Formula, Case, Method, Peak restoring force on the SiBr group [eV/Å], Δz of SiBr at F_max [angstrom], Ejection angle from the surface normal as the SiBr clears the surface [°], in-plane centre-of-mass kinetic energy of the SiBr group as it comes free [eV], Kinetic energy of the SiBr group about its centre of mass as it comes free [eV], Kinetic energy in the slab upon escape of the SiBr species [eV]
"Si(111), with one H on each top Si atom, then modified (H replaced by Br: 0.9 per nm²)", "recoil ejection of SiBr from the surface, kick along the outward normal to the group SiBr as a whole, which has 3 Si-Si bonds to the surface and whose Si lies 2.26 Å below the highest atom, 1.15 nm² cell at 0 K, one trajectory after a recoil of 18.78 eV", r²SCAN molecular dynamics, 4.82, 1.13, 0, 0.00, 0.13, 0.80